Calculations on RbBa4P3O (I4/mcm) with r2SCAN+rVV10 shifted to the HSE06 gap yield a calculated onset–gap separation (E_onset − E_gap) of 0.25 eV, a direct absorption edge (α = 10 μm⁻¹) of 2.84 eV, a coefficient of direct absorption for 589 nm light of 1.2 per μm and an ideal solar cell efficiency η (thickness L = 0.5 μm, direct absorption) of 18.4 %.

Calculations on Sr4RuO6 (R-3c) with r2SCAN shifted to the HSE06 gap yield a calculated onset–gap separation (E_onset − E_gap) of 0.24 eV, a direct absorption edge (α = 10 μm⁻¹) of 3.14 eV, a coefficient of direct absorption for 589 nm light of 0.58 per μm and an ideal solar cell efficiency η (thickness L = 0.5 μm, direct absorption) of 9.9 %.